Computed values

| formula | system | functional | remark | Bader charge of the reacting O atom at the transition state [e] | Bader charge of the reacting H atom at the transition state [e] | Bader charge of the reacting Ru atom at the transition state [e] | Bader charge of the reacting C atom at the transition state [e] |
|---|---|---|---|---|---|---|---|
| SiOCH model surface of methylated a-SiO₂ (2.8 Si-CH₃/nm², 1.4 OH/nm²) | reaction O-H* + Ru(cymene)(chd) → O-Ru(chd)(cymene·H)* (Ru(cymene)(chd) = (1,3-cyclohexadiene)(p-cymene)ruthenium) at a full inhibitor layer of bis(dimethylamino)dimethylsilane (bound by SiMe2(NMe2)2 + H* → SiC4H12N* + C2H7N; 0.7 per nm²), 1.45 nm² cell | r2SCAN+rVV10 | an unconfirmed saddle; one patch of a glass that a learned potential made; the slab may have a lower form | -1.44 | 0.42 | 0.79 | -0.16 |